DFT results

[r²SCAN+U] K₃Ce₃PuO₈ in #166: magnetic moment per atom = 0.00 μB/atom
[r²SCAN] NaInF₃ in #12: mean Bader charge on sodium atoms = 0.91 e, mean Bader charge on indium atoms = 1.52 e, mean Bader charge on fluorine atoms = -0.81 e
[r²SCAN] Pd₄AuZn₃ in #123: mean Pd Bader volume = 16.2 Å³, mean Au Bader volume = 18.3 Å³, mean Zn Bader volume = 11.1 Å³
[r²SCAN] Ni₃AsS in #26: mean Bader charge on nickel atoms = 0.28 e, mean Bader charge on arsenic atoms = -0.20 e, mean Bader charge on sulfur atoms = -0.63 e
[r²SCAN] Nd3TaO7 in Cmcm: hole effective mass along the a axis = 0.98 m0, effective mass of holes in the b direction = 3.4 m0, hole effective mass along c = 3.8 m0
[r²SCAN+rVV10] KNaTeCl₆ in #149: electron density-of-states effective mass = 3.6 m0, effective density of states in the conduction band at room temperature = 1.7e+20 cm⁻³, energy offset of the second conduction band from the first = 0.12 eV, hole effective mass = 6.0 m0, hole DOS mass mdh = 5.9 m0, effective valence band density of states (300 K) = 3.6e+20 cm⁻³
[r²SCAN+SOC] Ba₄Ta₂O₉ in #15: spin splitting of the valence band = 0.00 meV, spin-splitting parameter α of the valence band = 0.00 eV Å, conduction-band spin splitting = 0.00 meV, CB spin-splitting coefficient α = 0.00 eV Å
[r²SCAN+rVV10] Sr5InS6 in C2/m: electron density-of-states effective mass = 3.9 m0, effective density of states in the conduction band at room temperature = 2e+20 cm⁻³, splitting between the lowest CB and the next like-spin CB = 0.99 eV, hole effective mass = 9.0 m0, hole DOS mass mdh = 12 m0, effective valence band density of states (300 K) = 1e+21 cm⁻³
[r²SCAN] Tl2Ra3O6 in I4/mmm: mean Tl Bader volume = 17.7 Å³, mean Ra Bader volume = 28.1 Å³, mean O Bader volume = 15.7 Å³
[HSE06] Ba₃SrMg₂Te₂O₁₂ in #160: theoretical band-gap energy = 4.05 eV
[r²SCAN] Nb5Sb4 in I4/m: D(EF) = 0.46 per eV per atom
[r²SCAN] Sc₃SnO in #127: mean Bader charge on scandium atoms = 1.35 e, mean Bader charge on tin atoms = -2.47 e, mean Bader charge on oxygen atoms = -1.57 e